| Compound | Symmetry | Case | Method | Remark | Result |
|---|---|---|---|---|---|
| T-phase (P4mm) BaTiO3 (001) layer between two grounded Fe (001) contacts | - | monodomain ferroelectric of 17 cation planes with BaO terminations, bcc iron epitaxially strained to it, atomically sharp interfaces | r2SCAN+rVV10 | the same calculation in HSE06 missed its lab check; sensitive to the k-mesh; carriers spilled into the film in r2SCAN+rVV10, so barriers and fields reflect a pinned band edge, not the interface | electron Schottky barrier height with polarization pointing away from the interface -0.22 eV; electron injection barrier at the electrode to which the polarization points -0.19 eV; Φ_p (P pointing away from the interface) 2.42 eV; p-type SBH (polarization into the interface) 2.39 eV |
| clean (110) surface of rutile-phase SnO2 following HCl adsorption to a coverage of 2.3 molecules/nm² | - | A = 1.29 nm² per surface cell | r2SCAN+rVV10 | sensitive to the slab's thickness | valence band maximum of the slab's upper half relative to vacuum -8.07 eV; LUMO level of the upper half of the slab relative to vacuum -5.74 eV |
| Al:HfO2 in the non-polar Pbcn phase, with Al on 6.25% of cation sites and compensating V_O on 1.56% of O sites | - | in-plane lattice fixed to the polar phase's (001) plane at -3% biaxial strain, most stable orientation of this phase, one Hf30Al2O63 special quasirandom structure | r2SCAN+rVV10 | - | mean atomic charge of Al from Bader analysis 2.60 e; mean atomic charge of Hf from Bader analysis 2.73 e; mean atomic charge of O from Bader analysis -1.38 e |
| loss of one H from SiHOC(CH3)(CHC(CH3)(O))* to form SiOC(CH3)(CHC(CH3)(O))* and H* on Si-terminated CoSi2(111) | - | - | harmonic transition-state theory on rev-vdW-DF2 | this method missed its lab check on barriers | decadic logarithm of the forward rate coefficient in s⁻¹ at 200 °C 2.9; decadic logarithm of the forward rate coefficient in s⁻¹ at 300 °C 4.7; decadic logarithm of the forward rate coefficient in s⁻¹ at 400 °C 6.0; log10 of the backward rate constant in site⁻¹ s⁻¹ at 300 °C and unit coverages 5.3 |
| monoclinic HfO2(-111) hydroxylated to 2.3 OH/nm² at terminal sites and 2.3 OH/nm² at bridging sites | - | reaction O-H* + MoO2Cl2 → O-MoO2Cl* + HCl, lateral cell area 1.31 nm², under 10 Pa of gas | transition-state theory on r2SCAN+rVV10 | not checked against measurements; with estimated vibrations | k_B T² d ln k_des/dT for the gaseous product at 250 °C 0.35 eV; log10 of the prefactor of desorption of the gaseous product in s⁻¹ at 250 °C 15.1; log10 k in s⁻¹ for the product desorption step at 250 °C 11.7 |
| AlMe3 adsorbed on bare MgO(100) | - | adsorbed as the whole molecule, 0.71 per square nanometre | rev-vdW-DF2//r2SCAN+rVV10 | not checked against measurements | energy of adsorption from one-half of an isolated hexamethyldialuminum molecule -1.21 eV |
| α-quartz SiO2 | - | missing oxygen atom adjacent to phosphorus on the silicon site (v_O–P_Si), total magnetic moment 0 μB for q = +1 and 1 μB for q = 0, metastable configuration at q = 0 | r2SCAN meta-GGA | such values missed their lab check | relaxation energy in charge state +1, from the equilibrium geometry of charge state 0 2.08 eV |
| monoclinic P21/c HfO2 with 6.25% cation-site Er doping and 1.56% of O sites vacant for charge compensation | - | in-plane lattice fixed to the polar phase's (001) plane at -2% biaxial strain, most stable orientation of this phase, one Hf30Er2O63 special quasirandom structure | r2SCAN+rVV10 | - | average Born effective charge of Er 3.86 e; average Born effective charge of Hf 5.11 e; average Born effective charge of O -2.56 e |
| zinc blende Al0.75Sc0.25N with Ga on 50% of the cation sites | - | stress-free, one quasi-random Ga24Sc12Al12N48 cell | r2SCAN+rVV10 | - | cell volume normalized per cation site 23.58 Å^3 |
| a free-standing (100) film of 4 cation layers cut from polar orthorhombic (Pca21) ZrO2 | - | polar axis c, with 2 H2O taken up on each face per 26 Å² cell | HSE06 on r2SCAN+rVV10 geometries | not checked against measurements | E_rel w.r.t. monoclinic P21/c bulk and H2O(g) at 0 K 57.6 meV per cation; ΔE_bulk of the parent phase relative to the m-phase (P21/c) 62.7 meV per cation |
| the aqueous equilibrium [Ge(OH)6]²⁻ + H3PO4 ⇌ [Ge(HPO4)(OH)4]²⁻ + 2 H2O | - | ligand, in any protonation state: phosphate | LC-ωPBE-D3(BJ)/SMD//B3LYP-D4 with no outer waters | not checked against measurements, and ωB97M-V/SMD's mean absolute error on binding constants is 8.1 log units | log K at 25 °C 25.0 |
| breakdown of CH3N(CH)CH already adsorbed on iridium (111) into CH3NCH* and CH* | - | - | harmonic transition-state theory on optB88-vdW//rev-vdW-DF2 | the same calculation in rev-vdW-DF2 missed its lab check on barriers | decadic logarithm of the forward rate coefficient in s⁻¹ at 200 °C 3.6; decadic logarithm of the forward rate coefficient in s⁻¹ at 300 °C 5.2; decadic logarithm of the forward rate coefficient in s⁻¹ at 400 °C 6.4; log10 of the backward rate constant in site⁻¹ s⁻¹ at 300 °C and unit coverages -0.6 |
| AlN(0001) with H2O on one quarter of the topmost Al atoms and OH on all the others | - | band of the bend of OH bonded to Al (mixed with the torsion of OH2 bonded to Al; the higher in wavenumber of 2 such; 5 modes per cell), A_cell = 1.0 nm² | rev-vdW-DF2 | not checked against measurements; the slab has an unscreened polarization field | out-of-plane IR intensity per cell 84 km/mol |
| zinc-blende GaAs | - | hydrogen in an interstitial position (H_i), charge +1, C3v symmetry, atom: the defect's H, with 1 As and 1 Ga as neighbours | r2SCAN meta-GGA | - | As-H-Ga angle 179 degrees |
| single Hf atom on freestanding 1T-PtSe2 monolayer with one Se vacancy in the top Se layer | - | at the site where it settles coming from above, 47 atoms per repeat unit of the sheet | HSE06+rVV10 on r2SCAN+rVV10 geometries | - | E_HOMO − E_vac (atom side) -5.70 eV; E_LUMO vs. vacuum level on the side with the atom -3.98 eV |
| reaction ZrHCl3⁺(g, rearranged) → ZrHCl2⁺(g) + Cl(g) | - | - | ωB97M-V//ωB97X-D3(BJ) | not checked against measurements | dissociation energy D_0 2.88 eV |
| the reaction Ni(acac)* → Ni* + acac* on Ni/Si-terminated NiSi(111) | - | acac: acetylacetonate | harmonic transition-state theory on RPBE//rev-vdW-DF2 | the barrier may be far too high, as the path may not begin at the reactant's lowest pose | decadic logarithm of the forward rate coefficient in s⁻¹ at 200 °C 7.1; decadic logarithm of the forward rate coefficient in s⁻¹ at 300 °C 8.3; decadic logarithm of the forward rate coefficient in s⁻¹ at 400 °C 9.1; log10 of the backward rate constant in site⁻¹ s⁻¹ at 300 °C and unit coverages 6.9 |
| O at the asymmetric 52.2° grain boundary (3 -4 0)/(2 -11 10) (Σ75) in fcc Rh | - | lowest arrangement found, 3.69 solute atoms per nm² | RPBE | not checked against measurements; the solute changed the boundary's structure; a lower structure may exist | mean solute segregation energy relative to the most stable bulk Rh site (negative for binding) -1.76 eV |
| 4H-SiC | - | phosphorus on the silicon site (P_Si), 1×10²⁰ cm⁻³ defects of charge +1 on quasi-cubic Si sites of the 4H lattice, ignoring scattering by free carriers | HSE06 (partly with r2SCAN force constants) + T-matrix and Boltzmann transport | the same calculation in r2SCAN missed its lab check on dopants that give free carriers; the defect's scattering is probably a little low | mode-averaged phonon-defect scattering rate at ν = 2 THz 0.0042 ns⁻¹; mode-averaged phonon-defect scattering rate at ν = 3 THz 0.022 ns⁻¹; mode-averaged phonon-defect scattering rate at ν = 4 THz 0.072 ns⁻¹; mode-averaged phonon-defect scattering rate at ν = 6 THz 0.49 ns⁻¹; mode-averaged phonon-defect scattering rate at ν = 8 THz 2.8 ns⁻¹; mode-averaged phonon-defect scattering rate at ν = 12 THz 5.9 ns⁻¹ |
| Σ5 (310)[001] symmetric tilt coincidence-site-lattice boundary in CsCl-type RhAl with Co occupying the Rh site | - | A = 0.84 nm² per solute | RPBE | not checked against measurements | solute-induced change in the work of separation per solute atom in the Rice-Wang model, lowest-energy site on either fracture surface (negative = embrittling) 0.01 eV |
| H-covered Si0.5Ge0.5(100) surface (2×1, 1 H on each dimer atom) | - | etch step (*Si)2Ge(OH)2 + H2O(g) → (*Si)Ge(OH)3 + *SiH (H2O breaking the Ge-Si back bond; once the site has reacted with 1 H2O), at the Ge atom initially bonded to two O (1.79, 1.80 Å) and two Si (2.40, 2.41 Å), 2.41 Å bond cleaved, 1.22 nm² surface cell | HSE06-D3(BJ)//r2SCAN+rVV10 with a CCSD(T) cluster correction | r2SCAN+rVV10 missed its lab check on barriers; one random arrangement of the alloy | E_a (from the adsorbed state) 1.87 eV; E(TS) − E(separated reactants) 1.42 eV; reverse activation energy 1.44 eV |
| Si-terminated PtSi(011) with adsorbed cyclo[CH(Si)CHCHCHCH] (axes b < a < c) | - | - | rev-vdW-DF2 | - | shortest Si–Pt bond length between adsorbate and surface 2.48 Å; d_min(Si_ads-Si_surf) 2.62 Å; shortest C–Si bond length between adsorbate and surface 1.97 Å; internal Si-C bond length of the adsorbate 1.96 Å; length of the longest C-C bond within the adsorbed species 1.57 Å |
| gas-phase dissociation CF3CH2CHF2⁺ → CHF2CH2⁺ (rearranged) + CF3 | - | parent molecule: 1,1,1,3,3-pentafluoropropane | ωB97M-V//ωB97X-D3(BJ) | not checked against measurements; the ion is at best metastable | dissociation energy D_0 -0.22 eV |
| a-InGaZnO4 | - | O atom (bonded to 1 Ga and 3 Zn; 2.95 Å from the defect) at an O vacancy (charge 0; the missing O was bonded to 1 In, 1 Ga and 2 Zn; nearest metals Zn at 1.5 Å, Ga at 2.0 Å, Zn at 2.3 Å, In at 2.9 Å and Ga at 3.3 Å) | r2SCAN meta-GGA | such values missed their lab check; a learned potential made the glass | C_Q(¹⁷O) 2.49 MHz; η_Q 0.46 |
| ferroelectric orthorhombic (Pca2_1) ZrO2 with 6.25% uncompensated oxygen vacancies (per O site) | - | fully relaxed Zr32O60 supercell | r2SCAN meta-GGA | not checked against measurements | lattice parameter a 5.280 Å; lattice constant b 5.077 Å; lattice parameter c 5.058 Å |
| dissociative ionization of gas-phase SO(OH)2 by electron impact to give SO2(OH)⁺ + H + 2e⁻ | - | parent molecule: sulfurous acid | r2SCAN-D4//ωB97X-D3(BJ) | not checked against measurements | thermochemical threshold at 0 K 13.02 eV |
| gas-phase reaction Mo(NEt2)4 → Mo(NEt2)3 + NEt2 | - | - | PBE0-D3(BJ) | not checked against measurements | bond dissociation enthalpy at 298 K 250.6 kJ mol⁻¹; reaction entropy at a temperature of 298 K and a pressure of 1 bar 209 J/(mol K) |
| the gas-phase protolysis MoCl4 + CH3OH → Mo(CH3O)Cl3 + HCl | - | - | PW6B95-D3(BJ)//ωB97X-D3(BJ) | the same calculation in ωB97M-V missed its lab check on activation energies; the saddle lies below the separated products | ΔH‡ (298 K, triplet path, vs. separated reactants) 4.1 kJ mol⁻¹ |
| initially bare anatase TiO2(101), after adsorbing 5.2 HBr per nm² | - | 1.16 nm² cell | r2SCAN+rVV10 | from a provisional projection | H-O ICOHP (avg.), added H attached to 1 O -9.17 eV; ICOBI-derived mean bond order of H–O bonds formed by added H having 1 O in the first coordination shell 0.75 |
| alpha-Al2O3 | R-3c | lithium on the aluminum site (Li_Al), charge state -2 | r2SCAN meta-GGA | such values missed their lab check | ΔE_B(O 1s) relative to the perfect crystal (initial state, mean of 3 atoms 1.9 Å from the defect centre) -1.80 eV; ΔE_B(O 1s) relative to the perfect crystal (initial state, mean of 3 atoms 2.2 Å from the defect centre) -1.69 eV; ΔE_B(O 1s) relative to the perfect crystal (initial state, mean of 2 atoms 3.2 Å from the defect centre) -0.78 eV |
| otherwise clean Si(001)-(2×1) surface | - | reaction Ga(CH3)2* → GaCH3* + CH3* (decomposition of an adsorbed fragment; the group's CH3 moves to a surface Si atom that is three or more bonds from its site, and its Ga atom bonds to a surface Si atom that is two bonds from its site) at the two atoms of one dimer (Si-Ga(CH3)2 and Si-CH3), lateral cell area of 2.36 nm² | transition-state theory on RPBE//r2SCAN+rVV10 | r2SCAN+rVV10 missed its lab check on barriers; a state with two lone dangling bonds may have a lower, spin-polarized form | log10 k (k in s⁻¹) at 400 °C 8.4; log10 k (k in s⁻¹) at 600 °C 9.2; log10 k (k in s⁻¹) at 800 °C 9.7; log10 k (k in s⁻¹) at 1000 °C 10.0 |
| gaseous tricarbonyl(methylcyclopentadienyl)manganese (Mn(MeCp)(CO)3) | - | C atom (bonded to H, 2 C and Mn; C-C 1.41 to 1.43 Å, C-Mn 2.14 Å; one of 2 alike), single molecule in vacuum | HSE06 ΔSCF on r2SCAN+rVV10 geometries | its lab check passed, but lacked some of these elements | C 1s photoelectron peak position on a vacuum-referenced binding-energy scale calibrated with one experimental line 290.96 eV; C 1s CLS relative to C coordinated to 4 H in an isolated CH4 molecule 0.12 eV |